Crystal  Space group  System  Theory  Remark  Formation energy [eV]
TiNbB4  No. 191  neutral Nb vacancy (V_Nb), 24-site supercell, all Δμ = 0 relative to the elemental phases  DFT (PBEsol)  -  3.5
Pb2ZrTiO6  Pm  neutral Ti interstitial, 30-atom cell, from the pure elements  r2SCAN meta-GGA  -  1.7
BaIr2P2  I4/mmm  neutral P vacancy, 25-atom cell, from the pure elements  r2SCAN meta-GGA  doubtful: it includes the strain energy of another functional's geometry  1.9
CoAl2O4  Fd-3m  neutral Co vacancy, 28-atom cell, from the pure elements  DFT (PBEsol)  doubtful  2.2
LiNiP2O7  C2  neutral O vacancy (site 3 of 4), 33-atom cell, from the pure elements  WC  doubtful: it includes the strain energy of another functional's geometry  1.8
ordered ZnS0.5Te0.5  No. 160  neutral S vacancy (V_S), 28-site supercell, all Δμ = 0 relative to the elemental phases  DFT (PBEsol)  -  3.3
merenskyite (PdTe2)  -  neutral Te vacancy (V_Te), 27-atom host supercell, Te-rich regime  r2SCAN meta-GGA  -  1.4
LiAg2  No. 164  neutral O at an interstitial site (O_i), 27-atom host supercell, Li-rich regime  MACE-MPA-0 (machine-learned potential)  -  -2.6
1T-NbS2  -  neutral S vacancy (V_S), +1% biaxial (0001) strain, 27-atom supercell, Nb-rich conditions  PBE+D3(BJ)  -  0.5
Zr4Al3  No. 65  neutral Zr-on-Al antisite (Zr_Al), 28-atom host supercell, Al-rich regime  DFT-LDA  doubtful: it includes the strain energy of another functional's geometry  2.6
ordered HfS0.5SeTe0.5  No. 156  neutral Hf self-interstitial (Hf_i), (0001) biaxial strain ε = +1.2% (indexed on the ordered crystal's axes), 24 atoms per cell, elemental reference states  LAK  doubtful: it includes the strain energy of another functional's geometry  0.0
Zr2CuSe4  No. 141  neutral Zr vacancy (V_Zr), 28-site supercell, all Δμ = 0 relative to the elemental phases  PET-MAD-S 1.6 (machine-learned potential)  -  3.4
Co3NiSi8  Pmmm  neutral Si vacancy (next to 4 Co), 24-atom cell, from the pure elements  DFT-LDA  doubtful: it includes the strain energy of another functional's geometry  2.9
SiC3  No. 160  neutral C vacancy (V_C) (next to 4 C), in-plane biaxial strain of -0.75%, (0001) orientation (pseudocubic {111}), 28-atom simulation cell, Si-rich growth conditions  PET-OMat-S (machine-learned potential)  -  4.4
Cd5Zn2SSe6  R3m  neutral Cd vacancy (site 5 of 5), 42-atom cell, from the pure elements  DFT (PBEsol)  -  3.1
eta2-AlCu  No. 12  neutral Cu-on-Al antisite (Cu_Al) (next to 5 Al and 6 Cu), 30-atom host supercell, Al-rich regime  SevenNet-0 (machine-learned potential)  -  0.8
Hg2ZnS2Se  No. 156  neutral Se vacancy (V_Se), 24-site supercell, all Δμ = 0 relative to the elemental phases  LAK  doubtful: it includes the strain energy of another functional's geometry  0.9
Cd5ZnS6  P3m1  neutral S vacancy (site 4 of 6), 48-atom cell, from the pure elements  DFT (PBEsol)  -  3.2
Fe6Co5Ni  Pmmm  neutral Co vacancy (site 1 of 3), 24-atom cell, from the pure elements  DFT (PBE)  -  1.5
Ba2SrTi3O9  No. 99  neutral O vacancy (V_O) (site 4 of 6), 30-site supercell, all Δμ = 0 relative to the elemental phases  DFT (PBEsol)  -  5.2
CaF2  Fm-3m  neutral O interstitial, 24-atom cell, Ca-rich  r²SCAN+D3(BJ)-ATM  -  3.4
NbW3S8  No. 25  neutral S vacancy (V_S) (site 1 of 4), 24-site supercell, all Δμ = 0 relative to the elemental phases  revPBE  doubtful: it includes the strain energy of another functional's geometry  3.1
YbMg2Bi2  P-3m1  neutral Mg vacancy, under -1.2% of biaxial strain in the (0001) plane, 30-atom cell, from the pure elements  DFT (PBE)  doubtful  1.7
β-Y2Si2O7  -  neutral O self-interstitial (O_i), 33-site supercell, all Δμ = 0 relative to the elemental phases  revPBE  doubtful: it includes the strain energy of another functional's geometry  1.7